an isolated pair of neutral Sc and Cs atoms, lowest electronic state found, head-on collision, by centre-of-mass energy by scalar-relativistic CCSD(T) (remark: not checked against measurements) -> minimum internuclear distance at a collision energy of 1000 eV 0.614 angstrom, minimum internuclear distance at a collision energy of 3000 eV 0.427 angstrom
neutral Cl atom interacting with a neutral Cd atom in vacuum, head-on approach along the lowest potential curve found, at the stated c.m. energy by scalar-relativistic MP2 (remark: not checked against measurements) -> minimum internuclear distance at a collision energy of 1000 eV 0.573 angstrom, minimum internuclear distance at a collision energy of 3000 eV 0.3887 angstrom
neutral O atom interacting with a neutral Lu atom in vacuum, head-on approach along the lowest potential curve found, at the stated c.m. energy by scalar-relativistic r²SCAN (remark: not checked against measurements) -> minimum internuclear distance at a collision energy of 1 eV 1.336 angstrom, minimum internuclear distance at a collision energy of 3 eV 1.300 angstrom, minimum internuclear distance at a collision energy of 10 eV 1.207 angstrom, minimum internuclear distance at a collision energy of 30 eV 1.058 angstrom, minimum internuclear distance at a collision energy of 100 eV 0.856 angstrom, minimum internuclear distance at a collision energy of 300 eV 0.669 angstrom
neutral Ar atom interacting with a neutral Rh atom in vacuum, head-on approach along the lowest potential curve found, at the stated c.m. energy by scalar-relativistic PBE0 (remark: not checked against measurements) -> minimum internuclear distance at a collision energy of 1000 eV 0.567 angstrom, minimum internuclear distance at a collision energy of 3000 eV 0.3874 angstrom
an isolated pair of neutral Y and Bi atoms, lowest electronic state found, head-on collision, by centre-of-mass energy by scalar-relativistic CCSD(T) (remark: not checked against measurements) -> minimum internuclear distance at a collision energy of 300 eV 1.000 angstrom, minimum internuclear distance at a collision energy of 1000 eV 0.742 angstrom, minimum internuclear distance at a collision energy of 3000 eV 0.538 angstrom
neutral B atom interacting with a neutral Os atom in vacuum, head-on approach along the lowest potential curve found, at the stated c.m. energy by scalar-relativistic Hartree-Fock (remark: not checked against measurements; lacks spin-orbit coupling, which matters here) -> minimum internuclear distance at a collision energy of 1 eV 1.459 angstrom, minimum internuclear distance at a collision energy of 3 eV 1.390 angstrom, minimum internuclear distance at a collision energy of 10 eV 1.243 angstrom, minimum internuclear distance at a collision energy of 30 eV 1.058 angstrom, minimum internuclear distance at a collision energy of 100 eV 0.825 angstrom, minimum internuclear distance at a collision energy of 300 eV 0.618 angstrom
neutral Be atom interacting with a neutral Ti atom in vacuum, head-on approach along the lowest potential curve found, at the stated c.m. energy by scalar-relativistic PBE0 (remark: not checked against measurements) -> minimum internuclear distance at a collision energy of 1 eV 1.727 angstrom, minimum internuclear distance at a collision energy of 3 eV 1.509 angstrom, minimum internuclear distance at a collision energy of 10 eV 1.146 angstrom, minimum internuclear distance at a collision energy of 30 eV 0.913 angstrom, minimum internuclear distance at a collision energy of 100 eV 0.677 angstrom, minimum internuclear distance at a collision energy of 300 eV 0.4596 angstrom
neutral V atom interacting with a neutral Zn atom in vacuum, head-on approach along the lowest potential curve found, at the stated c.m. energy by scalar-relativistic Hartree-Fock (remark: not checked against measurements) -> minimum internuclear distance at a collision energy of 1 eV 2.390 angstrom, minimum internuclear distance at a collision energy of 3 eV 1.975 angstrom, minimum internuclear distance at a collision energy of 10 eV 1.597 angstrom, minimum internuclear distance at a collision energy of 30 eV 1.275 angstrom, minimum internuclear distance at a collision energy of 100 eV 0.978 angstrom, minimum internuclear distance at a collision energy of 300 eV 0.732 angstrom
neutral C atom interacting with a neutral Hf atom in vacuum, head-on approach along the lowest potential curve found, at the stated c.m. energy by scalar-relativistic Hartree-Fock (remark: not checked against measurements; lacks spin-orbit coupling, which matters here) -> minimum internuclear distance at a collision energy of 1 eV 1.491 angstrom, minimum internuclear distance at a collision energy of 3 eV 1.412 angstrom, minimum internuclear distance at a collision energy of 10 eV 1.254 angstrom, minimum internuclear distance at a collision energy of 30 eV 1.062 angstrom, minimum internuclear distance at a collision energy of 100 eV 0.838 angstrom
an isolated pair of neutral Ti and Sr atoms, lowest electronic state found, head-on collision, by centre-of-mass energy by scalar-relativistic ωB97M-V (remark: not checked against measurements) -> minimum internuclear distance at a collision energy of 1000 eV 0.566 angstrom, minimum internuclear distance at a collision energy of 3000 eV 0.3891 angstrom
neutral K atom interacting with a neutral Sn atom in vacuum, head-on approach along the lowest potential curve found, at the stated c.m. energy by scalar-relativistic CCSD(T) (remark: not checked against measurements) -> minimum internuclear distance at a collision energy of 1 eV 2.329 angstrom, minimum internuclear distance at a collision energy of 3 eV 2.124 angstrom, minimum internuclear distance at a collision energy of 10 eV 1.773 angstrom, minimum internuclear distance at a collision energy of 30 eV 1.457 angstrom, minimum internuclear distance at a collision energy of 100 eV 1.124 angstrom, minimum internuclear distance at a collision energy of 300 eV 0.842 angstrom
neutral Fe atom interacting with a neutral Ag atom in vacuum, head-on approach along the lowest potential curve found, at the stated c.m. energy by scalar-relativistic ωB97M-V (remark: not checked against measurements) -> minimum internuclear distance at a collision energy of 1 eV 1.968 angstrom, minimum internuclear distance at a collision energy of 3 eV 1.826 angstrom, minimum internuclear distance at a collision energy of 10 eV 1.591 angstrom, minimum internuclear distance at a collision energy of 30 eV 1.342 angstrom, minimum internuclear distance at a collision energy of 100 eV 1.059 angstrom, minimum internuclear distance at a collision energy of 300 eV 0.821 angstrom
an isolated pair of neutral Pd and Ag atoms, lowest electronic state found, head-on collision, by centre-of-mass energy by scalar-relativistic CCSD(T) (remark: not checked against measurements) -> minimum internuclear distance at a collision energy of 3 eV 1.915 angstrom, minimum internuclear distance at a collision energy of 10 eV 1.702 angstrom, minimum internuclear distance at a collision energy of 100 eV 1.194 angstrom
neutral Ir atom interacting with a neutral Au atom in vacuum, head-on approach along the lowest potential curve found, at the stated c.m. energy by scalar-relativistic Hartree-Fock (remark: not checked against measurements; lacks spin-orbit coupling, which matters here) -> minimum internuclear distance at a collision energy of 1 eV 2.202 angstrom, minimum internuclear distance at a collision energy of 3 eV 2.046 angstrom, minimum internuclear distance at a collision energy of 10 eV 1.806 angstrom, minimum internuclear distance at a collision energy of 30 eV 1.555 angstrom, minimum internuclear distance at a collision energy of 100 eV 1.268 angstrom
neutral Ne atom interacting with a neutral Re atom in vacuum, head-on approach along the lowest potential curve found, at the stated c.m. energy by scalar-relativistic CCSD(T) (remark: not checked against measurements; lacks spin-orbit coupling, which matters here) -> minimum internuclear distance at a collision energy of 1 eV 2.206 angstrom, minimum internuclear distance at a collision energy of 3 eV 1.842 angstrom, minimum internuclear distance at a collision energy of 10 eV 1.505 angstrom, minimum internuclear distance at a collision energy of 30 eV 1.233 angstrom, minimum internuclear distance at a collision energy of 100 eV 0.950 angstrom
neutral Ar atom interacting with a neutral Ni atom in vacuum, head-on approach along the lowest potential curve found, at the stated c.m. energy by scalar-relativistic r²SCAN (remark: not checked against measurements) -> minimum internuclear distance at a collision energy of 1 eV 1.910 angstrom, minimum internuclear distance at a collision energy of 3 eV 1.643 angstrom, minimum internuclear distance at a collision energy of 10 eV 1.396 angstrom, minimum internuclear distance at a collision energy of 30 eV 1.164 angstrom, minimum internuclear distance at a collision energy of 100 eV 0.900 angstrom, minimum internuclear distance at a collision energy of 300 eV 0.693 angstrom
neutral Se atom interacting with a neutral Cs atom in vacuum, head-on approach along the lowest potential curve found, at the stated c.m. energy by scalar-relativistic PBE0 (remark: not checked against measurements) -> minimum internuclear distance at a collision energy of 1 eV 2.151 angstrom, minimum internuclear distance at a collision energy of 3 eV 2.033 angstrom, minimum internuclear distance at a collision energy of 10 eV 1.805 angstrom, minimum internuclear distance at a collision energy of 30 eV 1.534 angstrom, minimum internuclear distance at a collision energy of 100 eV 1.219 angstrom, minimum internuclear distance at a collision energy of 300 eV 0.936 angstrom
neutral H atom interacting with a neutral Pb atom in vacuum, head-on approach along the lowest potential curve found, at the stated c.m. energy by scalar-relativistic Hartree-Fock (remark: not checked against measurements; lacks spin-orbit coupling, which matters here) -> minimum internuclear distance at a collision energy of 1 eV 1.347 angstrom, minimum internuclear distance at a collision energy of 3 eV 1.238 angstrom, minimum internuclear distance at a collision energy of 10 eV 1.043 angstrom, minimum internuclear distance at a collision energy of 30 eV 0.810 angstrom, minimum internuclear distance at a collision energy of 100 eV 0.568 angstrom
neutral K atom interacting with a neutral Bi atom in vacuum, head-on approach along the lowest potential curve found, at the stated c.m. energy by scalar-relativistic PBE0 (remark: not checked against measurements; lacks spin-orbit coupling, which matters here) -> minimum internuclear distance at a collision energy of 1 eV 2.422 angstrom, minimum internuclear distance at a collision energy of 3 eV 2.180 angstrom, minimum internuclear distance at a collision energy of 10 eV 1.822 angstrom, minimum internuclear distance at a collision energy of 30 eV 1.513 angstrom, minimum internuclear distance at a collision energy of 100 eV 1.183 angstrom
neutral Sb atom interacting with a neutral Hf atom in vacuum, head-on approach along the lowest potential curve found, at the stated c.m. energy by scalar-relativistic ωB97M-V (remark: not checked against measurements) -> minimum internuclear distance at a collision energy of 300 eV 0.986 angstrom, minimum internuclear distance at a collision energy of 1000 eV 0.738 angstrom, minimum internuclear distance at a collision energy of 3000 eV 0.543 angstrom
an isolated pair of neutral Cd and Ta atoms, lowest electronic state found, head-on collision, by centre-of-mass energy by scalar-relativistic CCSD(T) (remark: not checked against measurements) -> minimum internuclear distance at a collision energy of 300 eV 0.968 angstrom
neutral C atom interacting with a neutral Y atom in vacuum, head-on approach along the lowest potential curve found, at the stated c.m. energy by scalar-relativistic CCSD(T) (remark: not checked against measurements) -> minimum internuclear distance at a collision energy of 1 eV 1.454 angstrom, minimum internuclear distance at a collision energy of 3 eV 1.381 angstrom, minimum internuclear distance at a collision energy of 10 eV 1.231 angstrom, minimum internuclear distance at a collision energy of 30 eV 1.047 angstrom, minimum internuclear distance at a collision energy of 100 eV 0.819 angstrom, minimum internuclear distance at a collision energy of 300 eV 0.603 angstrom
neutral Ne atom interacting with a neutral As atom in vacuum, head-on approach along the lowest potential curve found, at the stated c.m. energy by scalar-relativistic ωB97M-V (remark: not checked against measurements) -> minimum internuclear distance at a collision energy of 1000 eV 0.4351 angstrom, minimum internuclear distance at a collision energy of 3000 eV 0.2854 angstrom
an isolated pair of neutral C and Bi atoms, lowest electronic state found, head-on collision, by centre-of-mass energy by scalar-relativistic LDA (remark: not checked against measurements) -> minimum internuclear distance at a collision energy of 300 eV 0.682 angstrom, minimum internuclear distance at a collision energy of 1000 eV 0.4679 angstrom, minimum internuclear distance at a collision energy of 3000 eV 0.3092 angstrom
neutral Mg atom interacting with a neutral Ta atom in vacuum, head-on approach along the lowest potential curve found, at the stated c.m. energy by scalar-relativistic MP2 (remark: not checked against measurements; lacks spin-orbit coupling, which matters here; less sure, as one determinant describes the pair poorly) -> minimum internuclear distance at a collision energy of 1 eV 2.275 angstrom
neutral Zr atom interacting with a neutral Re atom in vacuum, head-on approach along the lowest potential curve found, at the stated c.m. energy by scalar-relativistic r²SCAN (remark: not checked against measurements; r2SCAN's free Zr atom has a configuration that isn't the lowest in CCSD(T); lacks spin-orbit coupling, which matters here) -> minimum internuclear distance at a collision energy of 1 eV 1.693 angstrom, minimum internuclear distance at a collision energy of 3 eV 1.639 angstrom, minimum internuclear distance at a collision energy of 10 eV 1.525 angstrom, minimum internuclear distance at a collision energy of 30 eV 1.370 angstrom, minimum internuclear distance at a collision energy of 100 eV 1.153 angstrom
neutral Ar atom interacting with a neutral Co atom in vacuum, head-on approach along the lowest potential curve found, at the stated c.m. energy by scalar-relativistic LDA (remark: not checked against measurements) -> minimum internuclear distance at a collision energy of 1 eV 1.755 angstrom, minimum internuclear distance at a collision energy of 3 eV 1.599 angstrom, minimum internuclear distance at a collision energy of 10 eV 1.388 angstrom, minimum internuclear distance at a collision energy of 30 eV 1.159 angstrom, minimum internuclear distance at a collision energy of 100 eV 0.893 angstrom, minimum internuclear distance at a collision energy of 300 eV 0.689 angstrom
neutral Mn atom interacting with a neutral Pt atom in vacuum, head-on approach along the lowest potential curve found, at the stated c.m. energy by scalar-relativistic LDA (remark: not checked against measurements; lacks spin-orbit coupling, which matters here) -> minimum internuclear distance at a collision energy of 1 eV 1.650 angstrom, minimum internuclear distance at a collision energy of 3 eV 1.598 angstrom, minimum internuclear distance at a collision energy of 10 eV 1.477 angstrom, minimum internuclear distance at a collision energy of 30 eV 1.295 angstrom, minimum internuclear distance at a collision energy of 100 eV 1.068 angstrom
neutral Na atom interacting with a neutral S atom in vacuum, head-on approach along the lowest potential curve found, at the stated c.m. energy by scalar-relativistic MP2 (remark: not checked against measurements) -> minimum internuclear distance at a collision energy of 1 eV 1.748 angstrom, minimum internuclear distance at a collision energy of 3 eV 1.628 angstrom, minimum internuclear distance at a collision energy of 10 eV 1.388 angstrom, minimum internuclear distance at a collision energy of 30 eV 1.085 angstrom, minimum internuclear distance at a collision energy of 100 eV 0.798 angstrom, minimum internuclear distance at a collision energy of 300 eV 0.590 angstrom
neutral Sc atom interacting with a neutral Sb atom in vacuum, head-on approach along the lowest potential curve found, at the stated c.m. energy by scalar-relativistic LDA (remark: not checked against measurements) -> minimum internuclear distance at a collision energy of 1 eV 1.908 angstrom, minimum internuclear distance at a collision energy of 3 eV 1.832 angstrom, minimum internuclear distance at a collision energy of 10 eV 1.656 angstrom, minimum internuclear distance at a collision energy of 30 eV 1.417 angstrom, minimum internuclear distance at a collision energy of 100 eV 1.125 angstrom, minimum internuclear distance at a collision energy of 300 eV 0.851 angstrom
neutral Sn atom interacting with a neutral Pb atom in vacuum, head-on approach along the lowest potential curve found, at the stated c.m. energy by scalar-relativistic r²SCAN (remark: not checked against measurements) -> minimum internuclear distance at a collision energy of 300 eV 1.038 angstrom, minimum internuclear distance at a collision energy of 1000 eV 0.777 angstrom, minimum internuclear distance at a collision energy of 3000 eV 0.571 angstrom
neutral Ni atom interacting with a neutral Kr atom in vacuum, head-on approach along the lowest potential curve found, at the stated c.m. energy by scalar-relativistic MP2 (remark: not checked against measurements) -> minimum internuclear distance at a collision energy of 30 eV 1.253 angstrom, minimum internuclear distance at a collision energy of 100 eV 1.006 angstrom, minimum internuclear distance at a collision energy of 300 eV 0.799 angstrom, minimum internuclear distance at a collision energy of 1000 eV 0.582 angstrom, minimum internuclear distance at a collision energy of 3000 eV 0.4042 angstrom